Calculated properties

Cu₃TaTeSe₂S in Cm, monoclinic; r²SCAN; bandgap pressure coefficient αP: -25.4 meV/GPa; calculated band gap volume deformation potential: 0.99 eV; calculated dE_g^dir/d ln V: 1.19 eV; bulk modulus under hydrostatic loading: 38.8 GPa
Be3Mn4Si3O12Se in P-43n; r²SCAN+U; bandgap pressure coefficient αP: 18.4 meV/GPa; calculated band gap volume deformation potential: -2.22 eV; calculated dE_g^dir/d ln V: -2.37 eV; log-log slope of magnetic moment versus volume: 0.07; bulk modulus under hydrostatic loading: 121 GPa
K₂AgVS₄ in Fddd, orthorhombic; r²SCAN+rVV10; bandgap pressure coefficient αP: -2.9 meV/GPa; calculated band gap volume deformation potential: 0.06 eV; calculated dE_g^dir/d ln V: 0.19 eV; bulk modulus under hydrostatic loading: 22.3 GPa
ZnGa₂S₄ in P-42m, tetragonal; r²SCAN; bandgap pressure coefficient αP: 79.0 meV/GPa; calculated band gap volume deformation potential: -4.58 eV; calculated dE_g^dir/d ln V: -4.58 eV; bulk modulus under hydrostatic loading: 58.0 GPa
Ba₂MnTaO₆ in I4/mmm, tetragonal; r²SCAN+U; bandgap pressure coefficient αP: -26.0 meV/GPa; calculated band gap volume deformation potential: 3.62 eV; calculated dE_g^dir/d ln V: 2.93 eV; log-log slope of magnetic moment versus volume: 0.20; bulk modulus under hydrostatic loading: 139 GPa
ordered GeSe₀.₅S₀.₅ in P2₁/m, monoclinic; r²SCAN+rVV10; bandgap pressure coefficient αP: -53.5 meV/GPa; calculated band gap volume deformation potential: 1.42 eV; calculated dE_g^dir/d ln V: 1.42 eV; bulk modulus under hydrostatic loading: 26.5 GPa
Sr₃Hf₂VO₉ in C2/m, monoclinic; r²SCAN+U; bandgap pressure coefficient αP: -8.6 meV/GPa; calculated band gap volume deformation potential: 1.47 eV; calculated dE_g^dir/d ln V: 1.46 eV; log-log slope of magnetic moment versus volume: 0.50; bulk modulus under hydrostatic loading: 172 GPa
Nd₄Ge₃S₁₂ in R3c, rhombohedral; r²SCAN (remark: 4f levels left out); bandgap pressure coefficient αP: -9.7 meV/GPa; calculated band gap volume deformation potential: 0.54 eV; calculated dE_g^dir/d ln V: -0.12 eV; bulk modulus under hydrostatic loading: 55.5 GPa